First-principles data

The V_F^{×} defect (site 1 of 6) in a sheet of CaF12Sb2 (30 atoms per supercell) was studied in DFT-PBEsol, where its vertical height h between the lowest and highest atoms equals 7.587 Å, its avg. 1NN radial relaxation around the defect (+ outward, − inward) equals -0.066 Å and its maximum displacement of a host atom from its unrelaxed position equals 0.402 Å.
The Li_Ge defect (3-fold site) in a sheet of Ge2SeTe (doped with 5.56% lithium) was studied in DFT-PBEsol, where its vertical height h between the lowest and highest atoms equals 3.064 Å, its average distance from the dopant site to its 3 nearest neighbors equals 2.719 Å and its relative change in area per atom equals -1.322 %.